DFT results

compound; case; theory; remark; removal energy (at the easiest site found, with any ligands taken from the surface) [eV]
Si(111):H, one H on each top Si atom, after substituting Cl for 7.8 H per nm²; removal of one surface atom as SiCl4(g), 1.15 nm^2 surface supercell; rev-vdW-DF2//r²SCAN+rVV10; "not checked against measurements; an upper bound; its electronic state is in doubt"; 6.02